First-principles data

PH3 adsorbed on AlN(0001), with three F for every four top Al atoms (coverage 1.00 per nm², intact) was studied in r2SCAN+rVV10 (remark: the slab has an unscreened polarization field; a bond of the surface opens), where its shortest adsorbate–surface P–Al distance equals 2.45 Å and its maximum adsorption-induced P–H bond length change equals -0.019 Å.